Simulation summary

Task: estimate the ωB97M-V//r2SCAN+rVV10 result for the reaction Al(NMe2)2* + F* + Ga(NMe2)3(g) → Al(NMe2)3* + GaF(NMe2)2(g) at a top Al atom (originally bonded to 4 F and 2 O) on amorphous AlOF model (after surface restructuring, in a cell of 1.39 nm²) (remark: not checked against measurements; a state may be metastable; one site of one small amorphous model).
Answer: reaction energy of the ligand's uptake 2.25 eV

Task: estimate the HSE06-D3(BJ)//r2SCAN+rVV10 result for the reaction Cr(hfac)2* + Hhfac(g) → Cr(hfac)3* + H* (on O) at a top Cr atom (originally bonded to 5 O) on bare Cr2O3(01-12) (1.32 nm² cell) (remark: not checked against measurements; a state may be metastable; crowded by its periodic images).
Answer: reaction energy of the ligand's uptake -1.66 eV

Q: What does ωB97M-V//r2SCAN+rVV10 give for the reaction Al(hfac)2* + F* + Hhfac(g) → Al(hfac)3* + HF(g) at a top Al atom (originally bonded to 2 O and 2 F) on a-Al2O3 with an areal fluorine density of 7.2×10¹⁴ cm⁻² (surface unit cell of 1.11 nm²) (remark: not checked against measurements; a state may be metastable; crowded by its periodic images; one patch of a glass that a learned potential made; the surface is metastable, as it has a lower form)?
A: The reaction energy of the ligand's uptake is 0.71 eV.

Q: What does rev-vdW-DF2//r2SCAN+rVV10 give for the reaction Mg* + Cl* + H(Me2amd)(g) → Mg(Me2amd)* + HCl(g) (Me2amd = N,N'-dimethylacetamidinate) at a top Mg atom (originally bonded to 5 Cl) on MgCl2(10-14) facet (surface unit cell of 1.56 nm²) (remark: not checked against measurements)?
A: The reaction energy of the ligand's uptake is 0.37 eV.

Q: What does HSE06-D3(BJ)//r2SCAN+rVV10 give for the reaction Ca(acac)* + F* + Sn(acac)2(g) → Ca(acac)2* + SnF(acac)(g) at a top Ca atom (originally bonded to 7 F) on CaF2(111) (1.52 nm² cell) (remark: not checked against measurements; crowded by its periodic images)?
A: The reaction energy of the ligand's uptake is 0.05 eV.

Q: What does HSE06-D3(BJ)//r2SCAN+rVV10 give for the reaction YCl2* + F* + HCl(g) → YCl3* + HF(g) at a top Y atom (originally bonded to 3 O and 3 F) on surface-fluorinated bixbyite Y2O3(111) (F coverage: 3.1 atoms/nm²) (surface unit cell of 1.94 nm²) (remark: not checked against measurements; a state may be metastable)?
A: The reaction energy of the ligand's uptake is -0.07 eV.

Task: estimate the RPBE//r2SCAN+rVV10 result for the reaction Sc(acac)* + F* + Sn(acac)2(g) → Sc(acac)2* + SnF(acac)(g) at a top Sc atom (originally bonded to 6 F) on ScF3(100) at its sixfold site (1.62 nm² cell) (remark: not checked against measurements; a state may be metastable; crowded by its periodic images).
Answer: reaction energy of the ligand's uptake 0.70 eV

Q: What does rev-vdW-DF2//r2SCAN+rVV10 give for the reaction Zn* + Htfac(g) → Zn(tfac)* + H* (on O) (tfac = trifluoroacetylacetonate) at a top Zn atom (originally bonded to 3 O) on adsorbate-free wurtzite ZnO(10-10) (surface unit cell of 1.34 nm²) (remark: not checked against measurements)?
A: The reaction energy of the ligand's uptake is -2.06 eV.

Q: What does ωB97M-V//r2SCAN+rVV10 give for the reaction Zr(CH3)2* + F* + CH4(g) → Zr(CH3)3* + HF(g) at a top Zr atom (originally bonded to 6 F) on β-ZrF4(-111) slab (surface unit cell of 1.80 nm²) (remark: not checked against measurements)?
A: The reaction energy of the ligand's uptake is 2.69 eV.

Task: estimate the RPBE//r2SCAN+rVV10 result for the reaction Zr* + F* + H(Me2amd)(g) → Zr(Me2amd)* + HF(g) (Me2amd = N,N'-dimethylacetamidinate) at a top Zr atom (originally bonded to already come out onto the surface, 6.4 Å from its site, and has 6 F) on fluorine-terminated m-ZrO2(-111) with a F surface density of 18.0 nm⁻² (after surface restructuring, in a cell of 1.33 nm²) (remark: not checked against measurements; includes a rearrangement of the surface; the surface has many rebuilt forms, and lower ones may exist; the surface is metastable, as it has a lower form).
Answer: reaction energy of the ligand's uptake 1.15 eV

Task: estimate the r2SCAN+rVV10 result for the reaction In* + F* + HCOOH(g) → In(HCOO)* + HF(g) at a top In atom (originally bonded to 3 O and 3 F) on surface-fluorinated bixbyite In2O3(111) (F coverage: 3.4 atoms/nm²) (surface unit cell of 1.78 nm²) (remark: not checked against measurements; a state may be metastable).
Answer: reaction energy of the ligand's uptake -0.04 eV

Q: What does rev-vdW-DF2//r2SCAN+rVV10 give for the reaction Ga(hfac)* + F* + Hhfac(g) → Ga(hfac)2* + HF(g) at the added Ga atom (originally bonded to 6 F) on (01-12) surface of GaF3 with one extra GaF3 unit (surface unit cell of 2.01 nm²) (remark: not checked against measurements)?
A: The reaction energy of the ligand's uptake is -0.54 eV.